Calculated properties

zinc-blende AlAs in F-43m, Be on Al's site next to O on As's site / r2SCAN (remark: the host may rearrange around Be_Al–O_As(-2); at or just beyond a band edge in HSE06) / E(0/−2) - E_VBM 1.90 eV